First-principles data

* Cd3BeTeS3 [R3m], on the lattice of BeHg3TeS3: HSE calculated lowest direct band-gap energy E_dir 2.004 eV